DFT results

- NiClI (R3m, #160), nanosheet, number of layers: 3: PBE+D3(BJ) average distance from each atom to its closest neighbor 2.535 Å, vertical height h between the lowest and highest atoms 14.97 Å, average spacing between neighboring layers 6.069 Å
- RbCl (Pm-3m), (110) surface, 13.7 Å film: PBEsol+D3 computed bandgap energy 4.70 eV; vs measured: bulk RbCl (Fm-3m): band gap 8.3 eV
- (100) Ga₂AlAsSb₂ surface (Imm2, #44), 8.5 Å thick film: LAK CBM depth below vacuum 3.95 eV
- SiS₂ (silicon(IV) sulfide) (P2₁/c, #14), nanosheet, 1 ML: HSE06@PBE CBM depth below vacuum 2.81 eV
- SiSSe (P3m1, #156), nanosheet, number of layers: 2: optB86b-vdW energy of cleavage 0.37 J/m2
- ScPb2TaO6 (Amm2), In substituting for Pb, 1 in 6: DFT (LDA) (remark: doubtful: the moment doesn't fit the electron count, so bands are partly filled on this k-mesh) total spin magnetic moment of the cell 0.666 Bohr magnetons, largest local spin magnetic moment μ_spin 0.336 Bohr magnetons
- Si₂SnGe (P31m, #157): DFT-PBEsol lattice constant a 7.030 Å, c 6.699 Å, density 4.301 g/cm3, average distance from each atom to its closest neighbor 2.429 Å, mean separation ⟨d⟩ between germanium and its 4 closest neighbors 2.464 Å
- (001) orthorhombic nickel monosilicide surface (Pnma, #62), 8.3 Å thick film: DFT-PBEsol WF 4.51 eV; vs measured: NiSi (Pnma): work function 4.82 eV
- Hf₃WAl₂C₂ (P3m1, #156), neutral W self-interstitial, 32-atom simulation cell: DFT-PBEsol density of states within about 0.4 eV of the Fermi energy 0.419 states/eV per atom
- InAlO₃ (R3c, #161): MACE-MPA-0+D3(BJ) (machine-learned potential) (remark: without LO-TO splitting) highest Γ-point phonon frequency 673 1/cm
- GaNbO₄ (gallium orthoniobate) (Pmc2₁, #26), neutral missing O atom (site 2 of 4), relative to the pure elements, supercell of 24 atoms: DFT (LDA) (remark: doubtful: it includes the strain energy of another functional's geometry) energy of formation 6.35 eV
- Hf₂ZrSe₆ (P3̄m1, #164), neutral Hf antisite on the Zr site, 36-atom simulation cell: HSE06@PBE computed largest energy gap near the Fermi level 0.924 eV, computed highest occupied to lowest unoccupied eigenvalue gap 0.924 eV